Simulation summary

We ran r²SCAN with spin–orbit coupling on Rb₂PtI₂Br₄ (space group I4/mmm) and found that its spin splitting of the valence band is 0.00 meV, its valence-band spin-splitting strength α_v is 0.00 eV Å, its conduction-electron spin splitting is 0.00 meV and its conduction-band spin-splitting coefficient α is 0.00 eV Å. We ran r²SCAN with spin–orbit coupling on Ta₃SeBr₇ (space group P3m1) and found that its spin splitting of the valence band is 19 meV, its valence-band spin-splitting strength α_v is 0.09 eV Å, its conduction-electron spin splitting is 19 meV and its conduction-band spin-splitting coefficient α is 0.12 eV Å. When NaYSiO4 (space group Pnma) is calculated with r²SCAN with spin–orbit coupling, the spin splitting of the valence band is 0.00 meV, the valence-band spin-splitting strength α_v is 0.00 eV Å, the conduction-electron spin splitting is 0.00 meV and the conduction-band spin-splitting coefficient α is 0.00 eV Å. When the barium lanthanum indium selenide BaLaInSe₄ (space group P2₁/m) is calculated with r²SCAN with spin–orbit coupling, the spin splitting of the valence band is 0.00 meV, the valence-band spin-splitting strength α_v is 0.00 eV Å, the conduction-electron spin splitting is 0.00 meV and the conduction-band spin-splitting coefficient α is 0.00 eV Å. When the sodium strontium cadmium fluoride Na₂SrCdF₆ (space group P2₁/c) is calculated with r²SCAN with spin–orbit coupling, the spin splitting of the valence band is 0.00 meV, the valence-band spin-splitting strength α_v is 0.00 eV Å, the conduction-electron spin splitting is 0.00 meV and the conduction-band spin-splitting coefficient α is 0.00 eV Å. When the rubidium actinium bismuth sulfide Rb₃Ac₂BiS₆ (space group C2/m) is calculated with r²SCAN with spin–orbit coupling, the spin splitting of the valence band is 0.00 meV, the valence-band spin-splitting strength α_v is 0.00 eV Å, the conduction-electron spin splitting is 0.00 meV and the conduction-band spin-splitting coefficient α is 0.00 eV Å. We ran r²SCAN with spin–orbit coupling on ordered Ba₀.₈Ca₀.₂ZrO₃ (space group P4/mmm) and found that its spin splitting of the valence band is 0.00 meV, its valence-band spin-splitting strength α_v is 0.00 eV Å, its conduction-electron spin splitting is 0.00 meV and its conduction-band spin-splitting coefficient α is 0.00 eV Å. We ran r²SCAN with spin–orbit coupling on CsYTeSe (space group R3m) and found that its spin splitting of the valence band is 1 meV and its conduction-electron spin splitting is 0.00 meV. We ran r²SCAN with spin–orbit coupling on KLaP₂S₆ (space group P2₁/c) and found that its spin splitting of the valence band is 0.00 meV, its valence-band spin-splitting strength α_v is 0.00 eV Å, its conduction-electron spin splitting is 0.00 meV and its conduction-band spin-splitting coefficient α is 0.00 eV Å. We ran r²SCAN with spin–orbit coupling on BaGeO₃ (space group P1̄) and found that its spin splitting of the valence band is 0.00 meV, its valence-band spin-splitting strength α_v is 0.00 eV Å, its conduction-electron spin splitting is 0.00 meV and its conduction-band spin-splitting coefficient α is 0.00 eV Å. We ran r²SCAN with spin–orbit coupling on RbPd2S3 (space group R-3m) and found that its spin splitting of the valence band is 0.00 meV, its valence-band spin-splitting strength α_v is 0.00 eV Å, its conduction-electron spin splitting is 0.00 meV and its conduction-band spin-splitting coefficient α is 0.00 eV Å. When KNiPS₄ (space group P4₂/mnm) is calculated with r²SCAN with spin–orbit coupling, the spin splitting of the valence band is 0.00 meV, the valence-band spin-splitting strength α_v is 0.00 eV Å, the conduction-electron spin splitting is 0.00 meV and the conduction-band spin-splitting coefficient α is 0.00 eV Å. When the zinc antimonide ZnSb₂ (space group P4₃2₁2) is calculated with r²SCAN with spin–orbit coupling, the spin splitting of the valence band is 25 meV and the conduction-electron spin splitting is 12 meV. When C₃H₇N₁₁O₂ (space group Cc) is calculated with r²SCAN with spin–orbit coupling, the spin splitting of the valence band is 0.00 meV and the conduction-electron spin splitting is 0.00 meV. When C₆H₁₀F₆N₂Si (space group P2/c) is calculated with r²SCAN with spin–orbit coupling, the spin splitting of the valence band is 0.00 meV, the valence-band spin-splitting strength α_v is 0.00 eV Å, the conduction-electron spin splitting is 0.00 meV and the conduction-band spin-splitting coefficient α is 0.00 eV Å. We ran r²SCAN with spin–orbit coupling on Cs(H₂SeO₃)(HSeO₃) (space group P1) and found that its spin splitting of the valence band is 0.00 meV and its conduction-electron spin splitting is 0.00 meV.